Simulation summary

1. potassium trifluoromanganate (KMnF3), (100) thin film, ~9 Å thick, outermost F replaced by H: HSE12 calculated energy gap 4.12 eV
2. VTiGe (#139), (001) facet, 13.8 Å thick layer: hybrid DFT (HSE06) calculated energy gap 0.00 eV
3. Mg2LaPt (Cmcm): hybrid DFT (HSE06) calculated energy gap 0.00 eV
4. TiCu4GeSe6 (#8): DFT (PBEsol) (remark: doubtful: it relaxed to a cell whose proportions differ from the given one's by over 8%) calculated energy gap 0.00 eV